{"formula": "bare Ru(0001)", "case": "reaction Hf(NMe2)4 → Hf(NMe2)3* + NMe2* (Hf(NMe2)4 = tetrakis(dimethylamido)hafnium) at a full inhibitor layer of benzenethiol (bound by PhSH → C6H5* + S* + ½ H2; 1.9 per nm²), 1.57 nm² cell, gas at 10 Pa", "xc": "transition-state theory on r²SCAN+rVV10", "remark": "not checked against measurements; an unconfirmed saddle; the inhibitors move aside, over an unknown barrier; the product can fall back, so it assumes a further step that takes 1 s; with estimated vibrations", "log10 of net reaction events per site per second at 150 °C, disregarding competing reactions": -22.5, "log10 of net reaction events per site per second at 250 °C, disregarding competing reactions": -19.9, "log10 of net reaction events per site per second at 350 °C, disregarding competing reactions": -19.7}
{"formula": "bare W(110)", "case": "reaction HfCp(NMe2)3 → C11H22HfN3* + H* (by C-H scission; HfCp(NMe2)3 = (cyclopentadienyl)tris(dimethylamido)hafnium) at a full inhibitor layer of HCOOH (bound by HCOOH → CHO2* + ½ H2; 7.4 per nm²), 1.48 nm² cell, gas at 10 Pa", "xc": "transition-state theory on optB88-vdW//r²SCAN+rVV10", "remark": "not checked against measurements; assumes that the H is carried off; the inhibitors move aside, over an unknown barrier; with estimated vibrations", "log10 of net reaction events per site per second at 150 °C, disregarding competing reactions": -8.7, "log10 of net reaction events per site per second at 250 °C, disregarding competing reactions": -8.4, "log10 of net reaction events per site per second at 350 °C, disregarding competing reactions": -8.2}
{"formula": "dried amorphous SiO2, with strained, exposed Si and 1.4 free OH per nm²", "case": "reaction GeCl4 → GeCl3* + Cl*, 1.45 nm² cell, gas at 10 Pa", "xc": "transition-state theory on ωB97M-V//r²SCAN+rVV10", "remark": "r2SCAN+rVV10 missed its lab check on sticking probabilities; one patch of a glass that a learned potential made; the product can fall back, so it assumes a further step that takes 1 s; the slab has a lower form; with estimated vibrations", "log10 of net reaction events per site per second at 150 °C, disregarding competing reactions": -1.7, "log10 of net reaction events per site per second at 250 °C, disregarding competing reactions": -3.8, "log10 of net reaction events per site per second at 350 °C, disregarding competing reactions": -5.2, "log10 of net reaction events per site per second at 450 °C, disregarding competing reactions": -6.2}
{"formula": "β-Si₃N₄(0001) with 6.0 OH/nm² and 6.0 NH/nm²", "case": "reaction N-H* + Mo(NMe2)4 → N-Mo(NMe2)3* + HNMe2 (Mo(NMe2)4 = tetrakis(dimethylamido)molybdenum), cell footprint 1.50 nm², gas pressure set to 10 Pa", "xc": "transition-state theory on HSE06-D3(BJ)//r²SCAN+rVV10", "remark": "r2SCAN+rVV10 missed its lab check on sticking probabilities; a higher saddle may lie on the way; a structure isn't fully relaxed; an unconfirmed saddle; its electronic state is in doubt; other bonds change too; the product isn't quite the equation's; the slab has a lower form; with estimated vibrations", "log10 of net reaction events per site per second at 150 °C, disregarding competing reactions": -9.0, "log10 of net reaction events per site per second at 250 °C, disregarding competing reactions": -8.0, "log10 of net reaction events per site per second at 350 °C, disregarding competing reactions": -7.4, "log10 of net reaction events per site per second at 450 °C, disregarding competing reactions": -6.9}
{"formula": "bare Mo(110)", "case": "reaction [O]* + Mo(CO)6 → [O]Mo(CO)5* + CO at a full inhibitor layer of pivalic acid (bound by tBuCOOH → C5H9O* + O* + ½ H2; 2.6 per nm²), 1.54 nm² cell, gas at 10 Pa", "xc": "transition-state theory on r²SCAN+rVV10", "remark": "not checked against measurements; no saddle was found; the product can fall back, so it assumes a further step that takes 1 s; the products lie above the transition state; with estimated vibrations", "log10 of net reaction events per site per second at 150 °C, disregarding competing reactions": -20.9, "log10 of net reaction events per site per second at 250 °C, disregarding competing reactions": -16.9, "log10 of net reaction events per site per second at 350 °C, disregarding competing reactions": -13.8}
{"formula": "a-HfO₂ with an OH site density of 6.7 sites/nm²", "case": "reaction O-H* + HfI4 → O-HfI3* + HI at a full inhibitor layer of butylphosphonic acid (bound by BuPO3H2 + OH* → PC4H10O3* + H2O; 3.3 per nm²), less one molecule per cell,, cell footprint 1.19 nm², gas pressure set to 10 Pa", "xc": "transition-state theory on rev-vdW-DF2//r²SCAN+rVV10", "remark": "not checked against measurements; from a constrained structure, not a true saddle; one patch of a glass that a learned potential made; the products lie above the transition state; with estimated vibrations", "log10 of net reaction events per site per second at 150 °C, disregarding competing reactions": 1.8, "log10 of net reaction events per site per second at 250 °C, disregarding competing reactions": 1.8, "log10 of net reaction events per site per second at 350 °C, disregarding competing reactions": 1.2}
{"formula": "a-Al₂O₃ with an OH site density of 7.2 sites/nm²", "case": "reaction C4H12NSi* + H2 → C4H13NSi + H* at a full inhibitor layer of bis(dimethylamino)dimethylsilane (bound by SiMe2(NMe2)2 + H* → SiC4H12N* + C2H7N; 1.8 per nm²), cell footprint 1.11 nm², gas pressure set to 10 Pa", "xc": "transition-state theory on r²SCAN+rVV10", "remark": "this method missed its lab check on layers' densities and losses; one patch of a glass that a learned potential made; the slab has a lower form; with estimated vibrations", "log10 of net reaction events per site per second at 150 °C, disregarding competing reactions": -25.7, "log10 of net reaction events per site per second at 250 °C, disregarding competing reactions": -20.1, "log10 of net reaction events per site per second at 350 °C, disregarding competing reactions": -16.2, "log10 of net reaction events per site per second at 450 °C, disregarding competing reactions": -13.4}